Crystal; Space group; Method; Result
orthorhombic TiCdO₃; Pmc2₁, #26; r2SCAN with spin–orbit coupling; "magnitude of the valence-band spin splitting 0.00 meV; CB spin splitting 0.00 meV"
monoclinic NaRbCsF₃; P2₁/m, #11; r2SCAN with spin–orbit coupling; "magnitude of the valence-band spin splitting 0.00 meV; coefficient α of the SOC-induced valence-band spin splitting 0.00 eV Å; CB spin splitting 0.00 meV; CB spin-splitting coefficient α 0.00 eV Å"
rhombohedral SrAl₂O₇B₂; R-3c, #167; r2SCAN with spin–orbit coupling; "magnitude of the valence-band spin splitting 0.00 meV; coefficient α of the SOC-induced valence-band spin splitting 0.00 eV Å; CB spin splitting 0.00 meV; CB spin-splitting coefficient α 0.00 eV Å"
monoclinic Sb₂S₃O₁₂; P2₁/c, #14; r2SCAN with spin–orbit coupling; "magnitude of the valence-band spin splitting 0.00 meV; coefficient α of the SOC-induced valence-band spin splitting 0.00 eV Å; CB spin splitting 0.00 meV; CB spin-splitting coefficient α 0.00 eV Å"
monoclinic In₂TlRb₃O₆; C2/m, #12; r2SCAN with spin–orbit coupling; "magnitude of the valence-band spin splitting 0.00 meV; coefficient α of the SOC-induced valence-band spin splitting 0.00 eV Å; CB spin splitting 0.00 meV; CB spin-splitting coefficient α 0.00 eV Å"
monoclinic C₁₁H₁₅N₅O₆; P2₁, #4; r2SCAN with spin–orbit coupling; "magnitude of the valence-band spin splitting 0.00 meV; CB spin splitting 0.00 meV"
Na2CaAsF; P4/mmm; r2SCAN with spin–orbit coupling; "magnitude of the valence-band spin splitting 0.00 meV; coefficient α of the SOC-induced valence-band spin splitting 0.00 eV Å; CB spin splitting 0.00 meV; CB spin-splitting coefficient α 0.00 eV Å"
monoclinic SrP₂O₆; C2/c, #15; r2SCAN with spin–orbit coupling; "magnitude of the valence-band spin splitting 0.00 meV; coefficient α of the SOC-induced valence-band spin splitting 0.00 eV Å; CB spin splitting 0.00 meV; CB spin-splitting coefficient α 0.00 eV Å"
tetragonal VZnNaO₄; I-4, #82; r2SCAN with spin–orbit coupling; "magnitude of the valence-band spin splitting 0.00 meV; CB spin splitting 0.00 meV"
monoclinic Al₂Na₂Se₃; C2/m, #12; r2SCAN with spin–orbit coupling; "magnitude of the valence-band spin splitting 0.00 meV; coefficient α of the SOC-induced valence-band spin splitting 0.00 eV Å; CB spin splitting 0.00 meV; CB spin-splitting coefficient α 0.00 eV Å"
KLiBaF4; Cmcm; r2SCAN with spin–orbit coupling; "magnitude of the valence-band spin splitting 0.00 meV; coefficient α of the SOC-induced valence-band spin splitting 0.00 eV Å; CB spin splitting 0.00 meV; CB spin-splitting coefficient α 0.00 eV Å"
orthorhombic Na₅AsS₄Cl₂; Amm2, #38; r2SCAN with spin–orbit coupling; "magnitude of the valence-band spin splitting 0.00 meV; CB spin splitting 0.00 meV"
monoclinic Ba₂P₃; P2₁/c, #14; r2SCAN with spin–orbit coupling; "magnitude of the valence-band spin splitting 0.00 meV; coefficient α of the SOC-induced valence-band spin splitting 0.00 eV Å; CB spin splitting 0.00 meV; CB spin-splitting coefficient α 0.00 eV Å"
tetragonal Cd₂Mg₂RbSb₃; P-4m2, #115; r2SCAN with spin–orbit coupling; "magnitude of the valence-band spin splitting 13 meV; coefficient α of the SOC-induced valence-band spin splitting 0.24 eV Å; CB spin splitting 0.00 meV"
triclinic C₁₄H₁₈Br₂N₂S₂; P-1, #2; r2SCAN with spin–orbit coupling; "magnitude of the valence-band spin splitting 0.00 meV; coefficient α of the SOC-induced valence-band spin splitting 0.00 eV Å; CB spin splitting 0.00 meV; CB spin-splitting coefficient α 0.00 eV Å"
RbCaLaBr6; P-31c; r2SCAN with spin–orbit coupling; "magnitude of the valence-band spin splitting 0.00 meV; coefficient α of the SOC-induced valence-band spin splitting 0.00 eV Å; CB spin splitting 0.00 meV; CB spin-splitting coefficient α 0.00 eV Å"
Li2MoO3(TeO3); P21/c; r2SCAN with spin–orbit coupling; "magnitude of the valence-band spin splitting 0.00 meV; coefficient α of the SOC-induced valence-band spin splitting 0.00 eV Å; CB spin splitting 0.00 meV; CB spin-splitting coefficient α 0.00 eV Å"
triclinic C₁₂H₁₂O₃S; P-1, #2; r2SCAN with spin–orbit coupling; "magnitude of the valence-band spin splitting 0.00 meV; coefficient α of the SOC-induced valence-band spin splitting 0.00 eV Å; CB spin splitting 0.00 meV; CB spin-splitting coefficient α 0.00 eV Å"
monoclinic C₁₀H₁₀Cl₂N₂O₄; P2₁/c, #14; r2SCAN with spin–orbit coupling; "magnitude of the valence-band spin splitting 0.00 meV; coefficient α of the SOC-induced valence-band spin splitting 0.00 eV Å; CB spin splitting 0.00 meV; CB spin-splitting coefficient α 0.00 eV Å"
As2TeSeI2; Pm; r2SCAN with spin–orbit coupling; "magnitude of the valence-band spin splitting 140 meV; CB spin splitting 25 meV; CB spin-splitting coefficient α 0.77 eV Å"
orthorhombic Bi₂AlLiK₂; Ibam, #72; r2SCAN with spin–orbit coupling; "magnitude of the valence-band spin splitting 0.00 meV; coefficient α of the SOC-induced valence-band spin splitting 0.00 eV Å; CB spin splitting 0.00 meV; CB spin-splitting coefficient α 0.00 eV Å"
trigonal Mo₂GaInO₈; P-3m1, #164; r2SCAN with spin–orbit coupling; "magnitude of the valence-band spin splitting 0.00 meV; coefficient α of the SOC-induced valence-band spin splitting 0.00 eV Å; CB spin splitting 0.00 meV; CB spin-splitting coefficient α 0.00 eV Å"
monoclinic C₁₂H₂₀BPSi; P2₁, #4; r2SCAN with spin–orbit coupling; "magnitude of the valence-band spin splitting 0.00 meV; CB spin splitting 0.00 meV"
monoclinic LaOHS; P2₁/m, #11; r2SCAN with spin–orbit coupling; "magnitude of the valence-band spin splitting 0.00 meV; coefficient α of the SOC-induced valence-band spin splitting 0.00 eV Å; CB spin splitting 0.00 meV; CB spin-splitting coefficient α 0.00 eV Å"